Computed values

RPBE//r2SCAN+rVV10 run on beta-Si3N4 (0001) surface, 6.0 NH2/nm² + 6.0 NH/nm², reaction N-H* + ZrCl4 → N-ZrCl3* + HCl (first ligand exchange), 1.50 nm² cell (remark: r2SCAN+rVV10 missed its lab check on barriers; a higher saddle may lie on the way) finished: relative energy of the transition state (zero = separated reactants) = 1.11 eV, reverse barrier from an intermediate = 0.55 eV